{"formula": "adsorbate-free Pt(111)", "case": "surface Pt atom (bonded to 9 Pt, and to F of the adsorbate; level with the adsorbate-free surface's top heavy atom) beside the adsorbed product of the step MoF6 → MoF5* + F*, θ = 0.94 nm⁻²", "xc": "r²SCAN ΔSCF on r²SCAN+rVV10 geometries", "remark": "its lab check passed, but had no case like this; the program warned about the relaxation's electronic state; the product may have lower forms", "BE(Pt 4f7/2) relative to the Fermi edge with single-line experimental calibration [eV]": 71.51, "Pt 4f7/2 CLS relative to the substrate component [eV]": 0.45, "Pt 4f7/2 initial-state shift vs. the substrate line [eV]": 0.36, "final-state contribution to the Pt 4f7/2 core-level shift relative to the substrate peak [eV]": 0.09}